Compound & Space group & Theory & Result \\
\hline
Ca2Au3Al4Ge & P-4m2 & r²SCAN & electrons per atom (filled shells, Au 5d) 9.6; band centre from the Fermi level (filled shells, Au 5d) -5.60 eV; electrons per atom (filled shells, Al 3p) 2.5; band centre from the Fermi level (filled shells, Al 3p) -3.33 eV; electrons per atom (filled shells, Ge 4s) 1.4; band centre from the Fermi level (filled shells, Ge 4s) -8.64 eV \\
tetragonal ScTaGa intermetallic & #129 & r²SCAN & field gradient Vzz (Sc) -2.38 ×10²¹ V/m²; field gradient's asymmetry (Sc) 0.00; quadrupole coupling size (Sc) 12.7 MHz; highest NQR line (Sc) 2.72 MHz; field gradient Vzz (Ta) -1.96 ×10²¹ V/m²; field gradient's asymmetry (Ta) 0.00 \\
Bi2MnRhO8 & Cmmm & r²SCAN & states at the Fermi level per eV per atom of its element (Bi 6s) 0.20; states at the Fermi level per eV per atom of its element (Bi 6p) 0.017; states at the Fermi level per eV per atom of its element (Mn 3d) 0.45; states at the Fermi level per eV per atom of its element (Rh 4d) 0.36; states at the Fermi level per eV per atom of its element (O 2p) 0.14 \\
monoclinic AsTe$_2$ & #4 & r²SCAN+rVV10 & electron effective mass 0.32 electron masses \\